First-principles data

crystal  symmetry  system  theory  result
bixbyite In2O3  Ia-3  carbon–fluorine defect pair (C_O–F_O), charge -1, C1 symmetry, local vibrational mode: the 3rd highest of 3, in a phonon gap  r²SCAN  angle between ⟨110⟩ and the displacement of the defect F atom 18 deg
rocksalt MgO  -  boron–boron defect pair (B_Mg–B_Mg), charge -1, C2v symmetry, local vibrational mode: the 3rd highest of 5, shared by the defect's B and B  r²SCAN  angle between ⟨110⟩ and the displacement of the other of the two B atoms in the defect 10 deg